DFT results

Formula; Space group; Case; Theory; Remark; Surface energy σ [J m-2]
(110) cubic PdAl2 surface; Fm-3m; 14.6-Å-thick slab; hybrid DFT (HSE06); doubtful: it includes the strain energy of another functional's geometry; 1.36